Within r²SCAN, TaVSi2 (space group P2/m) is found to have a ⟨dNN⟩ (Ta site, 12-fold coordination) of 2.795 angstrom.